First-principles data

r2SCAN+U predicts that monoclinic Ni<sub>4</sub>O<sub>9</sub>P<sub>2</sub> (P2<sub>1</sub>/c) has an E<sub>f</sub> of -1.86 eV atom⁻¹.
DFT (r2SCAN) gives CaGeTe2 (Pm) an E<sub>f</sub> of -0.95 eV atom⁻¹.
DFT (r2SCAN) predicts that orthorhombic CrScGe<sub>2</sub> (Pbam) has an E<sub>f</sub> of -0.51 eV atom⁻¹.
r2SCAN+U+rVV10 gives Na2Cu5Si4O14 (P-1) an E<sub>f</sub> of -2.06 eV atom⁻¹.
DFT (r2SCAN) predicts that MgNi2P (Pnma) has an E<sub>f</sub> of -0.58 eV atom⁻¹.
DFT (r2SCAN) gives NbFeB (Cmcm) an E<sub>f</sub> of -0.52 eV atom⁻¹.
DFT (r2SCAN) predicts that Ba2OTe (P4/nmm) has an E<sub>f</sub> of -2.25 eV atom⁻¹.
DFT (r2SCAN) gives orthorhombic ZnCd<sub>2</sub>S<sub>3</sub> (Cmc2<sub>1</sub>) an E<sub>f</sub> of -0.86 eV atom⁻¹.
DFT (r2SCAN) predicts that monoclinic divanadium hydride (C2/m) has an E<sub>f</sub> of -0.18 eV atom⁻¹.
DFT (r2SCAN) predicts that LaCo4B (P6/mmm) has an E<sub>f</sub> of -0.10 eV atom⁻¹.
DFT (r2SCAN) gives orthorhombic Ti<sub>3</sub>SbN (Imma) an E<sub>f</sub> of -1.06 eV atom⁻¹.
r2SCAN+rVV10 gives orthorhombic ordered Rb<sub>0.5</sub>Li<sub>0.5</sub>Cl (Cmcm) an E<sub>f</sub> of -2.21 eV atom⁻¹.